PdInF6 (space group P-1, no. 2) by r²SCAN -> electron effective mass m* 4.40 m0
CsCdPdBr6 (space group C2, no. 5) by r²SCAN+rVV10 -> electron effective mass m* 4.70 m0
KY(SeO3)2 (space group Pnma, no. 62) by r²SCAN -> electron effective mass m* 5.00 m0
CsUO3 (space group Pm-3m) by r²SCAN+U -> electron effective mass m* 1.90 m0
AgCm2Cl8 (space group C2/m, no. 12) by r²SCAN+rVV10 -> electron effective mass m* 6.60 m0
AgGa(SeO4)2 (space group C2/m, no. 12) by r²SCAN -> electron effective mass m* 0.43 m0
TiS3 (space group P21/m) by r²SCAN+rVV10 -> electron effective mass m* 0.90 m0
YBi2InO6 (space group P21/c, no. 14) by r²SCAN -> electron effective mass m* 0.86 m0
LiCrGeS3 (space group P21/m, no. 11) by r²SCAN+rVV10 -> electron effective mass m* 2.30 m0
β-tin monoselenide by r²SCAN+rVV10 -> electron effective mass m* 0.19 m0
Rb2KAg3P2 (space group R-3m, no. 166) by r²SCAN+rVV10 -> electron effective mass m* 0.38 m0
C15H10BF2N3O2 (space group P-1) by r²SCAN+rVV10 -> electron effective mass m* 4.30 m0